Within DFT-PBEsol, the Al4PAs3 (11-20) surface [P3m1, no. 156] (4.0 Å thick film) is found to have a calculated smallest direct gap of 2.130 eV.

A sheet of GeBiGaTe4 [C2/m] (2 layers) was studied in DFT (LDA), where its calculated smallest direct gap equals 0.304 eV.

Within rSCAN, the Ca4MgTe5 (11-20) surface [R-3m, no. 166] (8.8 Å thick film) is found to have a calculated smallest direct gap of 2.231 eV.

the Sn3Se4 (001) surface [C2/m, no. 12] (12.4 Å thick film) was studied in DFT-HSE06, where its calculated smallest direct gap equals 0.393 eV.

the MgPb4S2Se3 (11-20) surface [R3m, no. 160] (6.2 Å thick film) was studied in DFT-HSE06 (remark: doubtful: the cells may differ in a second way, such as a distortion that only some of them made, so their differences needn't come from the stated change), where its calculated smallest direct gap equals 1.213 eV.

the orthorhombic BeSiN2 (100) surface [Pna21, no. 33] (12.4 Å thick film) was studied in DFT-PBEsol, where its calculated smallest direct gap equals 2.426 eV.

Within DFT-HSE06, the (001) surface of MgH2OCl2 [Pnma] (5.6 Å film) is found to have a calculated smallest direct gap of 5.351 eV.

Within HSE03, the (010) surface of R-Nb2O5 [C2/m] (3.8 Å film) is found to have a calculated smallest direct gap of 4.181 eV. Experimentally, bulk Nb2O5 (orthorhombic, Pbam) has a band gap of 3.5 eV.